Simulation summary

## P63/mmc BaAgP(0001) on I4/mmm Sm2O2Te(101), fit 2
r²SCAN+rVV10 results
work of interfacial separation: 0.983 J/m²
shortest film–substrate distance: 2.52 Å
interface dipole Δ: -0.809 eV

## Cmcm ZrSi2(021) on P63/mmc Mg(10-11)
r²SCAN+rVV10 results
work of interfacial separation: 1.89 J/m²
shortest film–substrate distance: 2.59 Å
contact potential difference Φ(ZrSi2) − Φ(Mg): 0.998 eV